First-principles data

PBEsol on HSE06 geometries predicts that the H_i-Zn_Sn associate in cassiterite (tin(IV) oxide) (charge 0, spin 1/2, about C1 symmetry, nucleus: Sn with 6 O at 1.99 to 2.16 Å, 2.16 Å from the atom with the most spin) (remark: the isotropic part lacks core polarization) has an isotropic ¹¹⁹Sn hyperfine coupling constant A_iso of 168 MHz and an anisotropic part (A∥ − a)/2 of the ¹¹⁹Sn hyperfine interaction of 4.54 MHz.